First-principles data

Zr₂N₂Se in P6₃/mmc, under 4 GPa
functional: DFT-LDA
computed minimum direct band gap: 1.472 eV

Sc₂Co in I4/mcm
functional: HSE06 hybrid DFT
remark: without LO-TO splitting
ω_max(Γ): 259 1/cm

InGaPAs in Pmm2, uniaxial [001] strain of -1.2%
functional: DFT-LDA
energy relative to the unstrained structure: 0.746 meV atom⁻¹
stress along the uniaxial loading direction (positive for tension): -0.821 GPa

NaZrAsO₅ in C2/c
functional: DFT (PBEsol)
static εr: 19

NaFeTiS4 in Cm, at 2.5 GPa
functional: r2SCAN meta-GGA
remark: doubtful: the cell isn't fully relaxed
largest local spin magnetic moment μ_spin: 1.228 μ_B

Sr₂CuO₂F₂ in I4/mmm
functional: MS-B86bl
remark: doubtful: it includes the strain energy of another functional's geometry
enthalpy of formation: -2.5 eV atom⁻¹

MgHgTe2 in I-42d
functional: HSE06 hybrid DFT
enthalpy of formation: -0.6 eV atom⁻¹

Ba₂AgAs in R3̄m
functional: DFT (PBEsol)
stiffness matrix element C13: 17.82 GPa
stiffness matrix element C33: 25.53 GPa
stiffness matrix element C44: 16.56 GPa
VRH Poisson's ratio: 0.281
longitudinal sound velocity vl (polycrystalline): 2.786 km/s
polycrystalline shear wave velocity: 1.539 km/s

LiAgIn₂Se₂S₂ in C2
functional: MACE-MPA-0+D3(BJ) (machine-learned potential)
polycrystalline shear wave velocity: 1.679 km/s
Debye temperature from elastic wave velocities: 193.0 K

ZrRuSn in P-62m
functional: AM05
remark: doubtful: it includes the strain energy of another functional's geometry
enthalpy of formation: -0.5 eV atom⁻¹

D022 tantalum trialuminide
functional: TM
average DOS within approximately ±0.2 eV of the Fermi level: 0.168 states/eV per atom
average band velocity magnitude at EF: 3.365 10⁵ m/s

ScIn₂YN₄ in R3m
functional: rev-vdW-DF2
volume: 13 Å³/atom